HSE06 hybrid DFT gives In on Hf's site next to Ta on Hf's site in monoclinic HfO2 (P21/c) (charge +1, spin 1/2, about C1 symmetry, nucleus: Hf with 7 O at 2.03 to 2.20 Å, 2.14 Å from the atom with the most spin) (remark: the isotropic part lacks core polarization) a ¹⁷⁷Hf isotropic hyperfine parameter a_iso of -18.8 MHz and a ¹⁷⁷Hf anisotropic hyperfine parameter b (A∥ = a + 2b) of -0.78 MHz.